Computed values

According to r²SCAN, LaPdZn6 in P4/mmm has a cell volume per atom of 18.4 Å^3/atom.